Simulation summary

Compound, Case, Method, Remark, "log10 relative uptake rate (bare Si vs. SiOCH, 500 °C, lower limit)", "log10 relative uptake rate (bare Si vs. SiOCH, 600 °C, lower limit)", "log10 uptake rate ratio (bare Si/SiOCH, 500 °C, upper bound)", "log10 uptake rate ratio (bare Si/SiOCH, 600 °C, upper bound)"
"bare Si(100), with buckled dimers (p(2×2)) versus methylated amorphous SiO2 (a model of SiOCH), with 2.8 Si-CH3 and 1.4 OH per nm²", "initial uptake of BCl3 with no inhibitor, P_prec = 10 Pa", transition-state theory on optB88-vdW//r2SCAN+rVV10 (no better than guessing on published processes), "r2SCAN+rVV10 missed its lab check on sticking probabilities; first steps on ideal surfaces, not a film's selectivity; one patch of a glass that a learned potential made; the limits are for a further step that takes 1 s or no time; the slab may have a lower form; this approach missed its lab check on selectivity; uptake on bare Si may be too high", 2.5, 0.8, 4.2, 4.1